Relaxed structures from a DFT study of these cases, among others:
- the reaction HF(g) → HF(surface, split or whole) on hydroxylated MgO(111), with 13.1 bridging OH per nm², after adsorbing 1.1 HF per nm²
- the removal of one surface atom as H2O(g) on hydroxylated MgO(111), with 13.1 bridging OH per nm², after adsorbing 1.1 HF per nm²
- the reaction HF(g) → HF(surface, split or whole) on hydroxylated MgO(111), with 13.1 bridging OH per nm², after adsorbing 2.2 HF per nm²
- the removal of one surface atom as MgF2(g) on hydroxylated MgO(111), with 13.1 bridging OH per nm², after adsorbing 2.2 HF per nm²
- the removal of one surface atom as H2O(g) on hydroxylated MgO(111), with 13.1 bridging OH per nm², after adsorbing 2.2 HF per nm²
- the reaction HF(g) → HF(surface, split or whole) on hydroxylated MgO(111), with 13.1 bridging OH per nm², after adsorbing 4.4 HF per nm²
- the removal of one surface atom as MgF2(g) on hydroxylated MgO(111), with 13.1 bridging OH per nm², after adsorbing 4.4 HF per nm²
- the removal of one surface atom as H2O(g) on hydroxylated MgO(111), with 13.1 bridging OH per nm², after adsorbing 4.4 HF per nm²

They can include metastable forms and reference structures, such as a clean host or a free molecule. Learned potentials proposed many of the starting structures, and made any amorphous part.

The surface at one coverage (FH25Mg36O48), relaxed in r2SCAN+rVV10 with the first 36 atoms held:
110
Lattice="10.2758 0 0 -5.1379 8.8991 0 0 0 28" pbc="T T F"
H 0.854 1.482 2
H 5.992 1.482 2
H 3.423 2.966 2
H 8.561 2.966 2
H 0.854 4.449 2
H 5.992 4.449 2
H -1.714 5.932 2
H 3.423 5.932 2
H 0.854 7.415 2
H 5.992 7.415 2
H -1.715 8.898 2
H 3.424 8.898 2
O 0.855 1.48 2.954
O 5.993 1.48 2.954
O 3.424 2.963 2.954
O 8.562 2.963 2.954
O 0.855 4.446 2.954
O 5.993 4.446 2.954
O -1.714 5.929 2.954
O 3.424 5.929 2.954
O 0.855 7.412 2.954
O 5.993 7.412 2.954
O -1.714 8.896 2.954
O 3.424 8.896 2.954
Mg 2.567 1.48 4.016
Mg 7.705 1.48 4.016
Mg -0.002 2.963 4.016
Mg 5.136 2.963 4.016
Mg 2.567 4.446 4.016
Mg 7.705 4.446 4.016
Mg -0.002 5.93 4.016
Mg 5.136 5.93 4.016
Mg -2.57 7.413 4.016
Mg 2.567 7.413 4.016
Mg -0.002 8.896 4.016
Mg 5.136 8.896 4.016
O 4.28 1.48 5.234
O 9.419 1.48 5.236
O 1.711 2.963 5.237
O 6.849 2.965 5.235
O -0.858 4.447 5.237
O 4.28 4.447 5.236
O 1.711 5.929 5.235
O 6.848 5.929 5.236
O -0.858 7.412 5.233
O 4.28 7.413 5.237
O -3.428 8.896 5.235
O 1.712 8.896 5.232
Mg 3.42 0 6.442
Mg 5.992 1.485 6.442
Mg 0.854 4.442 6.448
Mg -1.718 5.926 6.446
Mg 3.428 5.928 6.448
Mg 0.855 7.412 6.435
Mg 3.429 8.898 6.446
Mg 0.855 1.48 6.456
Mg 3.423 2.964 6.452
Mg 8.561 2.964 6.454
Mg 5.993 4.446 6.456
Mg 5.993 7.413 6.454
O 0.003 8.889 7.648
O 2.568 1.478 7.662
O 7.705 1.481 7.654
O -0.002 2.965 7.667
O 5.138 2.962 7.662
O -2.569 4.448 7.668
O 2.567 4.446 7.661
O 0.002 5.935 7.661
O 5.135 5.93 7.667
O -2.571 7.414 7.654
O 2.561 7.413 7.661
O 5.134 8.896 7.668
Mg 6.853 0.009 8.838
Mg -0.87 7.416 8.838
Mg 4.28 1.48 8.878
Mg 9.416 1.475 8.893
Mg 1.709 2.966 8.893
Mg 6.842 2.954 8.898
Mg -0.862 4.444 8.892
Mg 4.279 4.45 8.893
Mg -3.422 5.929 8.893
Mg 1.713 5.926 8.855
Mg 4.285 7.415 8.892
Mg -3.415 8.898 8.899
O 5.992 1.447 9.937
O 0.854 1.481 9.948
O 3.423 2.964 9.943
O 8.56 2.961 9.946
O 5.992 4.448 9.948
O 0.856 4.477 9.939
O -1.688 5.95 9.937
O 3.397 5.944 9.938
O -4.28 7.413 9.946
F 0.849 7.422 9.91
O -1.685 8.881 9.937
O 3.393 8.883 9.937
H 8.459 0.011 10.888
H 5.945 1.336 10.887
H 0.882 1.465 10.901
H 3.461 2.896 10.894
H 8.535 2.948 10.9
H 5.991 4.417 10.901
H 0.862 4.482 10.892
H 3.387 5.941 10.892
H -1.681 6.025 10.888
H -4.259 7.43 10.899
H -1.555 8.864 10.885
H 0.478 8.067 11.428
O 0.208 8.529 12.25
H 0.494 7.959 12.967

The surface at one coverage (F2H26Mg36O48), relaxed in r2SCAN+rVV10 with the first 36 atoms held:
112
Lattice="10.2758 0 0 -5.1379 8.8991 0 0 0 28" pbc="T T F"
H 0.854 1.482 2
H 5.992 1.482 2
H 3.423 2.966 2
H 8.561 2.966 2
H 0.854 4.449 2
H 5.992 4.449 2
H -1.714 5.932 2
H 3.423 5.932 2
H 0.854 7.415 2
H 5.992 7.415 2
H -1.715 8.898 2
H 3.424 8.898 2
O 0.855 1.48 2.954
O 5.993 1.48 2.954
O 3.424 2.963 2.954
O 8.562 2.963 2.954
O 0.855 4.446 2.954
O 5.993 4.446 2.954
O -1.714 5.929 2.954
O 3.424 5.929 2.954
O 0.855 7.412 2.954
O 5.993 7.412 2.954
O -1.714 8.896 2.954
O 3.424 8.896 2.954
Mg 2.567 1.48 4.016
Mg 7.705 1.48 4.016
Mg -0.002 2.963 4.016
Mg 5.136 2.963 4.016
Mg 2.567 4.446 4.016
Mg 7.705 4.446 4.016
Mg -0.002 5.93 4.016
Mg 5.136 5.93 4.016
Mg -2.57 7.413 4.016
Mg 2.567 7.413 4.016
Mg -0.002 8.896 4.016
Mg 5.136 8.896 4.016
O 4.28 1.479 5.236
O 9.417 1.482 5.236
O 1.712 2.964 5.239
O 6.85 2.962 5.237
O -0.857 4.446 5.236
O 4.279 4.446 5.236
O 1.711 5.93 5.238
O 6.848 5.929 5.232
O -0.856 7.413 5.234
O 4.278 7.413 5.234
O -3.426 8.897 5.235
O 1.712 8.896 5.239
Mg 3.425 0 6.449
Mg 0.856 4.444 6.449
Mg 5.994 4.442 6.441
Mg -1.713 5.929 6.44
Mg 3.423 5.931 6.443
Mg -4.283 7.417 6.439
Mg 0.856 7.416 6.448
Mg 8.56 0.002 6.453
Mg 0.853 1.482 6.454
Mg 5.991 1.48 6.459
Mg 3.424 2.957 6.453
Mg 8.561 2.96 6.454
O -2.566 7.406 7.647
O 2.569 1.481 7.668
O 7.705 1.479 7.672
O -0.001 2.965 7.665
O 5.137 2.961 7.658
O -2.57 4.451 7.661
O 2.57 4.453 7.67
O -0.004 5.929 7.66
O 5.13 5.931 7.651
O 2.569 7.407 7.672
O -0.003 8.895 7.665
O 5.135 8.898 7.652
Mg 4.294 4.436 8.85
Mg 6.843 5.931 8.849
Mg 4.268 1.473 8.915
Mg 9.412 1.481 8.905
Mg 1.708 2.964 8.903
Mg 6.843 2.966 8.899
Mg -0.854 4.446 8.867
Mg 1.714 5.931 8.871
Mg -0.855 7.417 8.86
Mg 4.293 7.425 8.863
Mg -3.431 8.892 8.874
Mg 1.705 8.896 8.903
O 0.855 1.475 9.944
O -1.713 2.993 9.943
O 3.427 2.998 9.944
O 0.853 4.474 9.937
O 5.995 4.473 9.926
F -1.719 5.934 9.906
F 3.446 5.929 9.925
O 0.85 7.386 9.936
O 5.988 7.394 9.913
O -1.724 8.857 9.948
O 3.423 8.869 9.944
O 5.988 1.481 9.951
H 0.886 1.426 10.897
H 5.975 1.484 10.905
H -1.731 3.038 10.896
H 3.471 3.023 10.897
H 0.82 4.489 10.89
H 5.912 4.508 10.879
H -4.121 7.427 10.857
H 0.791 7.384 10.889
H -1.82 8.74 10.893
H 3.478 8.833 10.896
H 4.298 5.846 11.447
H -2.357 6.4 11.565
O 4.79 5.694 12.28
O -2.738 6.807 12.362
H -3.577 6.344 12.496
H 4.128 5.69 12.974

The surface at one coverage (F4H28Mg36O48), relaxed in r2SCAN+rVV10 with the first 36 atoms held:
116
Lattice="10.2758 0 0 -5.1379 8.8991 0 0 0 28" pbc="T T F"
H 0.854 1.482 2
H 5.992 1.482 2
H 3.423 2.966 2
H 8.561 2.966 2
H 0.854 4.449 2
H 5.992 4.449 2
H -1.714 5.932 2
H 3.423 5.932 2
H 0.854 7.415 2
H 5.992 7.415 2
H -1.715 8.898 2
H 3.424 8.898 2
O 0.855 1.48 2.954
O 5.993 1.48 2.954
O 3.424 2.963 2.954
O 8.562 2.963 2.954
O 0.855 4.446 2.954
O 5.993 4.446 2.954
O -1.714 5.929 2.954
O 3.424 5.929 2.954
O 0.855 7.412 2.954
O 5.993 7.412 2.954
O -1.714 8.896 2.954
O 3.424 8.896 2.954
Mg 2.567 1.48 4.016
Mg 7.705 1.48 4.016
Mg -0.002 2.963 4.016
Mg 5.136 2.963 4.016
Mg 2.567 4.446 4.016
Mg 7.705 4.446 4.016
Mg -0.002 5.93 4.016
Mg 5.136 5.93 4.016
Mg -2.57 7.413 4.016
Mg 2.567 7.413 4.016
Mg -0.002 8.896 4.016
Mg 5.136 8.896 4.016
O 4.279 1.483 5.235
O 9.417 1.483 5.235
O 1.71 2.965 5.239
O 6.848 2.965 5.239
O -0.858 4.445 5.239
O 4.279 4.445 5.239
O 1.71 5.927 5.235
O 6.848 5.927 5.235
O -0.856 7.412 5.233
O 4.282 7.412 5.233
O -3.425 8.897 5.233
O 1.713 8.897 5.233
Mg 0.854 1.482 6.448
Mg 5.992 1.482 6.448
Mg -1.715 5.928 6.448
Mg 3.423 5.928 6.448
Mg 0.856 7.411 6.443
Mg 5.994 7.411 6.443
Mg -1.712 8.898 6.442
Mg 3.425 8.898 6.443
Mg 3.423 2.964 6.454
Mg 8.561 2.964 6.454
Mg 0.854 4.446 6.454
Mg 5.992 4.446 6.454
O 0.002 0.005 7.648
O 5.14 0.005 7.648
O -2.567 7.405 7.648
O 2.571 7.405 7.648
O 2.562 1.483 7.662
O 7.7 1.483 7.662
O 0 2.961 7.674
O 5.138 2.961 7.674
O -2.569 4.449 7.674
O 2.569 4.449 7.674
O -0.007 5.928 7.662
O 5.131 5.927 7.662
Mg 4.275 1.479 8.884
Mg 9.413 1.479 8.884
Mg 1.71 2.96 8.894
Mg 6.848 2.96 8.894
Mg -0.859 4.45 8.893
Mg 4.279 4.45 8.893
Mg 1.706 5.931 8.884
Mg 6.844 5.931 8.884
Mg -0.85 7.424 8.858
Mg 4.288 7.423 8.859
Mg -3.419 8.885 8.858
Mg 1.719 8.885 8.858
O 3.425 0.004 9.908
O 8.563 0.004 9.908
F 0.852 1.457 9.924
F 5.99 1.458 9.924
O 3.423 2.966 9.94
O 8.561 2.967 9.939
O 0.854 4.444 9.94
O 5.992 4.443 9.94
F -1.716 5.952 9.924
F 3.422 5.952 9.923
O 0.857 7.406 9.908
O 5.995 7.406 9.908
H 3.415 2.935 10.895
H 8.554 2.936 10.894
H 0.844 4.48 10.895
H 5.984 4.476 10.895
H -4.298 7.562 10.858
H 0.841 7.561 10.858
H -1.728 8.749 10.858
H 3.409 8.75 10.858
H 0.688 0.527 11.711
H 5.819 0.525 11.712
H -1.885 6.886 11.714
H 3.252 6.892 11.723
O -1.812 7.555 12.413
O 3.323 7.566 12.416
O -4.378 8.758 12.41
O 0.754 8.756 12.411
H -2.718 7.88 12.57
H 2.415 7.888 12.572
H -0.152 8.432 12.57
H 4.991 8.438 12.572

The surface at one coverage (F6H30Mg36O48), relaxed in r2SCAN+rVV10 with the first 36 atoms held:
120
Lattice="10.2758 0 0 -5.1379 8.8991 0 0 0 28" pbc="T T F"
H 0.854 1.482 2
H 5.992 1.482 2
H 3.423 2.966 2
H 8.561 2.966 2
H 0.854 4.449 2
H 5.992 4.449 2
H -1.714 5.932 2
H 3.423 5.932 2
H 0.854 7.415 2
H 5.992 7.415 2
H -1.715 8.898 2
H 3.424 8.898 2
O 0.855 1.48 2.954
O 5.993 1.48 2.954
O 3.424 2.963 2.954
O 8.562 2.963 2.954
O 0.855 4.446 2.954
O 5.993 4.446 2.954
O -1.714 5.929 2.954
O 3.424 5.929 2.954
O 0.855 7.412 2.954
O 5.993 7.412 2.954
O -1.714 8.896 2.954
O 3.424 8.896 2.954
Mg 2.567 1.48 4.016
Mg 7.705 1.48 4.016
Mg -0.002 2.963 4.016
Mg 5.136 2.963 4.016
Mg 2.567 4.446 4.016
Mg 7.705 4.446 4.016
Mg -0.002 5.93 4.016
Mg 5.136 5.93 4.016
Mg -2.57 7.413 4.016
Mg 2.567 7.413 4.016
Mg -0.002 8.896 4.016
Mg 5.136 8.896 4.016
O 4.281 1.481 5.235
O 9.419 1.48 5.235
O 1.711 2.963 5.236
O 6.849 2.965 5.235
O -0.858 4.446 5.236
O 4.281 4.449 5.237
O 1.712 5.929 5.235
O 6.848 5.93 5.237
O -0.859 7.413 5.235
O 4.279 7.411 5.236
O -3.426 8.896 5.235
O 1.71 8.896 5.235
Mg 3.424 0.001 6.435
Mg 0.85 1.485 6.45
Mg 5.997 1.482 6.445
Mg -1.715 5.923 6.441
Mg 0.861 7.412 6.445
Mg 5.986 7.411 6.447
Mg 3.422 2.967 6.45
Mg 8.563 2.961 6.455
Mg 0.856 4.443 6.452
Mg 5.992 4.446 6.452
Mg 3.425 5.931 6.453
Mg 3.425 8.898 6.455
O 2.575 1.477 7.659
O 7.706 1.484 7.653
O 0 2.962 7.668
O 5.136 2.968 7.657
O 2.569 4.442 7.66
O 7.704 4.449 7.663
O 0.001 5.931 7.654
O 5.14 5.935 7.676
O -2.574 7.415 7.661
O 2.56 7.413 7.662
O -0.007 8.892 7.662
O 5.138 8.889 7.656
Mg 1.702 0.008 8.832
Mg -0.867 7.4 8.826
Mg 6.86 0.016 8.885
Mg -0.853 1.481 8.913
Mg 4.288 1.49 8.86
Mg 1.708 2.966 8.907
Mg 6.845 2.952 8.881
Mg 4.278 4.447 8.894
Mg -0.86 4.45 8.886
Mg 1.732 5.92 8.873
Mg 6.847 5.921 8.879
Mg 4.267 7.418 8.905
O 8.556 0 9.93
O 0.886 1.463 9.924
O 5.962 1.48 9.918
F 3.438 2.948 9.874
F 8.543 2.981 9.88
F 5.999 4.443 9.875
O 0.849 4.467 9.937
O 3.44 5.921 9.937
O -1.727 5.959 9.922
F -4.25 7.425 9.906
F 0.823 7.415 9.883
F -1.714 8.885 9.882
H 0.898 1.307 10.875
H 6.055 1.49 10.882
H 0.828 4.434 10.893
H -1.636 5.909 10.876
H 3.353 5.913 10.897
H 3.397 8.892 10.898
H 0.358 6.755 11.406
H 3.809 0.078 11.601
H -4.073 8.169 11.626
O 0.112 6.468 12.306
O -4.099 8.8 12.365
H -0.371 7.252 12.64
O -1.228 8.889 12.567
O 6.343 1.421 12.744
H -3.185 8.866 12.689
H 4.646 0.588 12.788
H 7.187 0.922 12.831
O 2.707 6.138 12.79
H 1.718 6.221 12.764
O 3.443 8.781 12.776
H 4.411 8.881 12.843
H 6.558 2.334 12.949
H 3.261 7.826 12.896
H 2.91 5.488 13.466

The surface at one coverage (F8H32Mg36O48), relaxed in r2SCAN+rVV10 with the first 36 atoms held:
124
Lattice="10.2758 0 0 -5.1379 8.8991 0 0 0 28" pbc="T T F"
H 0.854 1.482 2
H 5.992 1.482 2
H 3.423 2.966 2
H 8.561 2.966 2
H 0.854 4.449 2
H 5.992 4.449 2
H -1.714 5.932 2
H 3.423 5.932 2
H 0.854 7.415 2
H 5.992 7.415 2
H -1.715 8.898 2
H 3.424 8.898 2
O 0.855 1.48 2.954
O 5.993 1.48 2.954
O 3.424 2.963 2.954
O 8.562 2.963 2.954
O 0.855 4.446 2.954
O 5.993 4.446 2.954
O -1.714 5.929 2.954
O 3.424 5.929 2.954
O 0.855 7.412 2.954
O 5.993 7.412 2.954
O -1.714 8.896 2.954
O 3.424 8.896 2.954
Mg 2.567 1.48 4.016
Mg 7.705 1.48 4.016
Mg -0.002 2.963 4.016
Mg 5.136 2.963 4.016
Mg 2.567 4.446 4.016
Mg 7.705 4.446 4.016
Mg -0.002 5.93 4.016
Mg 5.136 5.93 4.016
Mg -2.57 7.413 4.016
Mg 2.567 7.413 4.016
Mg -0.002 8.896 4.016
Mg 5.136 8.896 4.016
O 4.281 1.48 5.236
O 9.419 1.48 5.236
O 1.711 2.963 5.236
O 6.849 2.963 5.236
O -0.858 4.447 5.236
O 4.279 4.447 5.236
O 1.712 5.93 5.236
O 6.85 5.93 5.236
O -0.858 7.412 5.236
O 4.28 7.412 5.236
O -3.427 8.896 5.236
O 1.71 8.896 5.236
Mg 0.855 1.48 6.445
Mg 5.993 1.48 6.445
Mg 3.424 2.963 6.449
Mg 8.562 2.963 6.449
Mg -1.714 5.929 6.445
Mg 3.424 5.929 6.445
Mg 0.855 7.413 6.449
Mg 5.993 7.413 6.449
Mg 0.855 4.447 6.451
Mg 5.993 4.447 6.451
Mg -1.714 8.896 6.451
Mg 3.424 8.896 6.451
O 2.573 1.477 7.661
O 7.711 1.477 7.661
O -0.002 2.969 7.662
O 5.136 2.969 7.662
O 2.563 4.444 7.662
O 7.701 4.444 7.662
O 0.004 5.926 7.661
O 5.142 5.926 7.661
O -2.571 7.419 7.662
O 2.567 7.419 7.662
O -0.006 8.893 7.662
O 5.132 8.893 7.662
Mg 1.696 0.004 8.879
Mg 6.834 0.004 8.879
Mg -0.843 1.489 8.878
Mg 4.295 1.489 8.878
Mg 1.71 2.945 8.874
Mg 6.848 2.945 8.874
Mg -0.873 4.454 8.879
Mg 4.265 4.454 8.879
Mg -3.412 5.938 8.878
Mg 1.726 5.938 8.878
Mg -0.858 7.395 8.874
Mg 4.279 7.395 8.874
O 0.853 1.479 9.919
O 5.991 1.479 9.919
F 3.42 2.961 9.865
F 8.558 2.961 9.865
F 0.855 4.445 9.88
F 5.993 4.445 9.88
O -1.716 5.929 9.919
O 3.422 5.929 9.919
F 0.851 7.411 9.865
F 5.989 7.411 9.865
F -1.714 8.895 9.88
F 3.424 8.895 9.88
H 0.901 1.505 10.894
H 6.039 1.506 10.894
H -1.668 5.955 10.894
H 3.47 5.955 10.894
H 3.61 0.091 11.67
H 8.747 0.09 11.671
H 1.04 4.54 11.672
H 6.178 4.541 11.671
O 3.65 0.115 12.641
O 8.789 0.113 12.641
O 1.081 4.565 12.642
O 6.219 4.565 12.641
O 1.081 1.6 12.675
O 6.217 1.604 12.675
O -1.489 6.052 12.675
O 3.648 6.053 12.675
H 4.478 0.591 12.828
H 9.617 0.59 12.828
H 1.953 1.199 12.845
H 7.089 1.203 12.846
H 1.169 2.555 12.849
H 6.306 2.56 12.848
H 1.909 5.041 12.828
H 7.047 5.041 12.828
H -0.617 5.652 12.845
H 4.519 5.652 12.846
H -1.4 7.007 12.848
H 3.737 7.009 12.847
